Simulation summary

a-SiO2 with a surface OH coverage of 4.1 per nm², diethylzinc adsorbed on a full inhibitor layer of (dimethylamino)trimethylsilane (bound by SiMe3(NMe2) + H* → SiC3H9* + C2H7N; 2.8 per nm²), less one molecule per cell,, in-plane cell area 1.45 nm² by optB88-vdW//r2SCAN+rVV10 (remark: not checked against measurements; one patch of a glass that a learned potential made; the slab has a lower form) => adsorption energy of the intact molecule, negative when bound -0.90 eV